First-principles data

At the ωB97M-V//ωB97X-D3(BJ) level, the gas-phase dissociation MePO3H2⁺ → PO(OH)2⁺ + CH3 (parent molecule: methylphosphonic acid) (remark: not checked against measurements) shows a ΔE<sub>diss</sub>(0 K) of 1.90 eV. According to DD-r2SCAN, interstitial Au in monoclinic HfO2 (space group P21/c) (net spin 0 μB at charge +1 and 1 μB at charge 0) (remark: one charge is never the lowest (negative U)) has a ΔQ (+1/0) of 2.89 amu^½ Å and a largest single-atom relaxation between charge states +1 and 0 of 0.22 Å. According to ωB97M-V//r2SCAN+rVV10, bis(2,4-dimethylpentadienyl)ruthenium adsorbed on a full inhibitor layer of acetic acid (bound by AcOH + NH2* → C2H3O2* + NH3; 4.3 per nm²), less one molecule per cell, on amorphous Si<sub>3</sub>N<sub>4</sub> surface with 4.3 NH<sub>2</sub> nm⁻² and 4.3 NH nm⁻² (1.16 nm² cell) (remark: not checked against measurements; one patch of a glass that a learned potential made; the slab has a lower form) has an E<sub>ads</sub> of the molecule (negative = bound) of -1.06 eV. At the CCSD(T)//ωB97X-D3(BJ) level, gaseous GaBr2I (name: dibromoiodogallium) (remark: not checked against measurements) shows an adiabatic ionization energy of 9.86 eV and an adiabatic electron affinity E<sub>ea</sub> of 2.02 eV. At the DFT-HSE06 level, interstitial hydrogen near the interface between Si<sub>3</sub>N<sub>4</sub> and Si(001) (1.3 Å into the amorphous Si3N4 from interface 2, bonded to 1 N at charge +1, bonded to 1 Si at charge -1) (remark: one site in one model; the defect moves or rebonds away from this site) shows a net spin magnetic moment in charge state 0 of 1 μ_B, a nearest-neighbour distance of the H atom (H–H), q = 0 of 0.757 Å, an intrinsic atomic orbital (IAO) partial charge of H in charge state 0 of 0.04 e and a Hirshfeld spin population of the most spin-polarized atom, Si, charge state 0 of 0.46 μ_B. According to HSE06-D3(BJ)//r2SCAN+rVV10, the etch step (*O)3Si(CF3) + HCl(g) → (*O)2SiCl(CF3) + *OH (HCl breaking the Si-O back bond) on α-cristobalite SiO2(101) with 4.9 single silanols per nm² (1.63 nm² cell) (remark: not checked against measurements) has an energy of adsorption before reaction (negative = favourable) of -0.40 eV, an energy of reaction (infinitely separated reactants to product) of 0.29 eV and a reaction energy from separated reactants to product at the most favorable site found of 0.12 eV. At the HSE06 (relaxed in HSE06) level, the +2 charge state of the peroxide created when holes self-trap in an amorphous InGaZnO<sub>4</sub> model cooled at 270 K/ps (on atoms within a few Å of an O site at the top of the valence band, originally bonded to Zn at 1.95 Å, In at 2.10 Å, Ga at 2.12 Å, Ga at 2.13 Å, Fermi level at the conduction band minimum, against the perfect film) (remark: a learned potential made the glass; not checked against measurements, and a related check on crystals missed; one site in one model; includes a lasting rearrangement of the glass; the glass itself moved as HSE06 relaxed it) shows an E^f (q = +2) of 3.38 eV. According to PBEsol on HSE06 geometries, a boron interstitial in Si (charge 0, spin 1/2, about Cs symmetry, nucleus: B with 4 Si at 1.98 to 2.14 Å, part of the defect and with the most spin) (remark: this charge is never the stable one) has an isotropic ¹¹B hyperfine coupling constant of 24.5 MHz, a ¹¹B anisotropic hyperfine constant b (A∥ = a + 2b) of 15.3 MHz, a C<sub>Q</sub>(¹¹B) of -1.22 MHz and a N↑ − N↓ in the atom's Voronoi cell of 0.262 electrons. At the binary-encounter-Bethe (BEB) theory on Hartree-Fock orbitals with an ωB97M-V threshold level, gaseous Si(CH2tBu)F3 (name: trifluoro(neopentyl)silane) (remark: not checked against measurements) shows an electron-impact total ionization cross section (TICS) at 100 eV of 16.9 Å², an electron-impact total ionization cross section (TICS) at 200 eV of 14.2 Å², an electron-impact total ionization cross section (TICS) at 500 eV of 8.71 Å² and an electron-impact total ionization cross section (TICS) at 1000 eV of 5.38 Å². At the ωB97M-V//ωB97X-D3(BJ) level, the gas-phase dissociation Al(nPr)Cl2⁺ → AlCl2⁺ + nPr (remark: not checked against measurements) shows a ΔE<sub>diss</sub>(0 K) of 1.85 eV. According to ωB97M-V//ωB97X-D3(BJ), loss of CO⁺ from gaseous RuI<sub>2</sub>(CO)⁺ to leave neutral RuI<sub>2</sub> (remark: not checked against measurements; a ground state's spin is unsure) has a ΔE<sub>diss</sub>(0 K) of 6.89 eV. According to transition-state theory on optB88-vdW//r2SCAN+rVV10, dicarbonyl(methylcyclopentadienyl)(nitrosyl)molybdenum adsorbed on a full inhibitor layer of bis(dimethylamino)dimethylsilane (bound by SiMe2(NMe2)2 + H* → SiC4H12N* + C2H7N; 1.8 per nm²) on non-crystalline Al<sub>2</sub>O<sub>3</sub> with 7.2 surface OH groups per square nanometer (1.11 nm² cell, gas at 10 Pa) (remark: not checked against measurements; one patch of a glass that a learned potential made; the slab has a lower form; with estimated vibrations) has a lg θ<sub>eq</sub> for molecular adsorption at 250 °C, with no reactions considered of -6.8. According to rev-vdW-DF2//r2SCAN+rVV10, the reaction Mo(MeCp)(CO)2(NO) → O* + C8H7MoNO2* (Mo(MeCp)(CO)2(NO) = dicarbonyl(methylcyclopentadienyl)(nitrosyl)molybdenum) on clean Mo(110) (1.12 nm² cell) (remark: not checked against measurements) has a reaction energy before product desorption, relative to the separated reactants, with the surface annealed of -9.84 eV. According to PBEsol ΔSCF on r2SCAN+rVV10 geometries, a C atom (bonded to H, 2 C and Zr; one of 5 alike) of intact adsorbed ZrCp(NMe2)3 on clean Ru(0001) (coverage 0.99 per nm²) (remark: not checked against measurements; the hole is probably overscreened in this small cell; a charge-transfer final state, so the main line may lie higher) has a core-level C 1s binding-energy shift (relative to C bonded to H, 2 C and Zr in gaseous ZrCp(NMe2)3, after adding the adsorbate-free surface's work function) of 0.42 eV. According to r2SCAN + one-dimensional multiphonon theory with HSE06 coupling, copper incorporated on the hafnium sublattice in monoclinic HfZrO<sub>4</sub> (space group Pc) (net spin 3 μB at charge 0 and 2 μB at charge -1) (remark: the same atoms are lower as another defect; the spin is unsure; the host also self-traps holes; from an extrapolated curve; near or past the s-wave limit, so it only shows fast capture; such values missed their lab check badly, and real capture can be far faster) has a direct multiphonon hole capture cross-section at room temperature, charge state -1 of 6e-15 cm². At the DFT-r2SCAN level, the bcc W(110) / 7 Cl atoms per nm² / fcc Cu(111) junction (listed from the bottom up, matched at 14:18 surface cells, strained by up to 1.3%, each crystal's close-packed rows turned from the last one's by 6°) (remark: this method missed its lab check; an idealized interface; the parted faces rebuild) shows a minimum work of separation of 0.98 J/m².